{"compound": "rhombohedral LaPd2Au", "space_group": "R-3m", "method": "r²SCAN", "bare conduction-electron plasma energy Ep [eV]": 4.94, "lowest principal unscreened plasma frequency [eV]": 3.46, "lowest plasmon energy [eV]": 9.70, "solar absorptance αs (opaque) [%]": 45, "daylight transmission at 10 nm thickness [%]": 35, "hyperbolic spectral bandwidth Δ(ħω) [eV]": 0.00}
{"compound": "orthorhombic MgRhSi3", "space_group": "Imm2", "method": "r²SCAN", "Drude plasma energy ħΩ_p [eV]": 4.21, "rms Fermi velocity ⟨v_F²⟩^(1/2) [×10⁵ m/s]": 6.75, "electrical resistivity times electron MFP [×10⁻¹⁶ Ω m²]": 19.6, "minimum plasma frequency [eV]": 3.82, "ħω_p (max) [eV]": 4.83, "figure of merit ρλ along the optimal transport axis [×10⁻¹⁶ Ω m²]": 14.8}
{"compound": "tetragonal ZrFe4B2", "space_group": "P42/mnm", "method": "r²SCAN", "Vzz(Zr) [×10²¹ V/m²]": -4.59, "electric field gradient asymmetry η at the zirconium nucleus": 0.74, "magnitude of the Zr quadrupole coupling constant [MHz]": 19.5, "highest zero-field quadrupole resonance frequency of the Zr nuclei [MHz]": 5.39, "Vzz(Fe) [×10²¹ V/m²]": -3.93, "electric field gradient asymmetry η at the iron nucleus": 0.50}
{"compound": "tetragonal TaCuSn2", "space_group": "P4/nmm", "method": "r²SCAN", "DOS(EF) [per eV per atom]": 0.29}
{"compound": "hexagonal LuHPo", "space_group": "P-6m2", "method": "r²SCAN", "energy offset between the first and second valence bands [eV]": 0.15}
{"compound": "tetragonal In8Sn", "space_group": "I4/mmm", "method": "r²SCAN", "tin 5p occupation number per atom": 2.3, "centroid of the occupied Sn 5p PDOS (EF = 0) [eV]": -3.07}
{"compound": "CeZnB5O10", "space_group": "P21/c", "method": "r²SCAN+U", "mean Bader effective charge QB of Ce [e]": 2.27, "mean Bader effective charge QB of Zn [e]": 1.43, "mean Bader effective charge QB of B [e]": 2.43, "mean Bader effective charge QB of O [e]": -1.59}
{"compound": "tetragonal YCo4Si6", "space_group": "I-42m", "method": "r²SCAN", "enthalpy of formation [eV atom⁻¹]": -0.46}
{"compound": "monoclinic Pd4Au3", "space_group": "C2/m", "method": "r²SCAN", "volume [Å3/atom]": 16.4}
{"compound": "tetragonal VMoRh2", "space_group": "P4/mmm", "method": "r²SCAN", "NN Mo–Rh separation [Å]": 2.70, "NN V–Rh separation [Å]": 2.70}
{"compound": "hexagonal ThAuSi", "space_group": "P-6m2", "method": "r²SCAN", "silicon 3p occupation number per atom": 3.1, "centroid of the occupied Si 3p PDOS (EF = 0) [eV]": -2.93}
{"compound": "PdPt5B3", "space_group": "C2/m", "method": "r²SCAN", "interband ε2 at 3 eV": 11, "interband ε2 at 5 eV": 11}
{"compound": "Cs3RbNa2As2", "space_group": "P3m1", "method": "r²SCAN+rVV10 shifted to the HSE06 gap", "theoretical E_onset − Eg [eV]": 0.31, "direct optical absorption onset E_onset at 10 μm⁻¹ [eV]": 1.87, "linear absorption coefficient (direct transitions, 589 nm) [per μm]": 32, "ideal PCE at 0.5 μm absorber thickness (direct transitions only) [%]": 21.9}
{"compound": "TiFeGe", "space_group": "P-62m", "method": "r²SCAN", "enthalpy of formation [eV atom⁻¹]": -0.50}
{"compound": "tetragonal Sc2IrPd", "space_group": "P4/mmm", "method": "r²SCAN", "Drude plasma energy ħΩ_p [eV]": 5.83, "rms Fermi velocity ⟨v_F²⟩^(1/2) [×10⁵ m/s]": 7.38, "electrical resistivity times electron MFP [×10⁻¹⁶ Ω m²]": 10.9, "minimum plasma frequency [eV]": 4.88, "ħω_p (max) [eV]": 6.25, "figure of merit ρλ along the optimal transport axis [×10⁻¹⁶ Ω m²]": 9.44}
{"compound": "orthorhombic Au2AlSn2", "space_group": "Cmc21", "method": "r²SCAN", "volume [Å3/atom]": 23.9}